BEEF-vdW run on Y5ScCu4 in P4/mmm, neutral Cu vacancy (site 1 of 2), 40-atom cell, from the pure elements (remark: doubtful: it includes the strain energy of another functional's geometry) finished: energy of formation = 1.32 eV
PBEsol run on WAs2 in C2/m, neutral K interstitial, 36-atom cell, As-rich finished: energy of formation = 7.61 eV
PBEsol run on Ag2Al in Cm, neutral Al-site vacancy (site 1 of 2), 36-atom simulation cell, Al-rich chemical potentials finished: energy of formation = 1.11 eV
r²SCAN+SOC run on Pd2AuZn in P4/mmm, neutral Pd-on-Zn antisite, 32-atom simulation cell, with respect to the elemental phases (remark: doubtful: it includes the strain energy of another functional's geometry) finished: energy of formation = 1.30 eV
PBEsol run on RuCuAl3 in I4mm, neutral Cu-site vacancy, 25-atom simulation cell, with respect to the elemental phases finished: energy of formation = 0.77 eV
MACE-MPA-0 (machine-learned potential) run on MgZn5S5Te in P3m1, neutral S-on-Te antisite, 48-atom simulation cell, with respect to the elemental phases finished: energy of formation = -0.96 eV
PET-OMAD-S (machine-learned potential) run on V4C3 in Cmmm, neutral C-site vacancy (site 1 of 2), 28-atom simulation cell, V-rich chemical potentials finished: energy of formation = 0.82 eV
HSE06 run on Hf5IrNi2 in Fmmm, neutral Ir-on-Ni antisite, 32-atom simulation cell, with respect to the elemental phases (remark: doubtful: it includes the strain energy of another functional's geometry) finished: energy of formation = -1.31 eV
BEEF-vdW run on La3TiAl2O9 in Cmmm, neutral La vacancy (site 2 of 2), 30-atom cell, from the pure elements (remark: doubtful: it includes the strain energy of another functional's geometry) finished: energy of formation = 5.37 eV
r2SCAN run on WPt6Ni in P4/mmm, neutral Pt vacancy (next to 8 Pt and 4 W), 32-atom cell, from the pure elements (remark: doubtful) finished: energy of formation = 1.30 eV
r²SCAN+rVV10 run on Ga5AlN4As2 in Cm, neutral As-site vacancy (next to 2 Al and 2 Ga), 36-atom simulation cell, with respect to the elemental phases finished: energy of formation = 0.63 eV
r²SCAN+D3(BJ)-ATM+SOC run on ZrIrRhIn in I-4m2, neutral Rh-site vacancy, 32-atom simulation cell, with respect to the elemental phases (remark: doubtful: it includes the strain energy of another functional's geometry) finished: energy of formation = 1.74 eV
PBEsol run on In3GaN4 in I-42m, neutral H interstitial, 32-atom simulation cell, with respect to the elemental phases finished: energy of formation = 0.83 eV
r²SCAN-L run on TiHfTaSe6 in P3m1, neutral Se-site vacancy (site 4 of 6), 36-atom simulation cell, with respect to the elemental phases (remark: doubtful: it includes the strain energy of another functional's geometry) finished: energy of formation = 2.37 eV
r2SCAN run on Y3Al4Ge2 in P31m, neutral Al-on-Ge antisite, 27-atom cell, from the pure elements finished: energy of formation = 0.80 eV
HSE06 run on MnCoNi6 in C2/m, neutral Co-site vacancy, 32-atom simulation cell, with respect to the elemental phases (remark: doubtful: it includes the strain energy of another functional's geometry) finished: energy of formation = 1.57 eV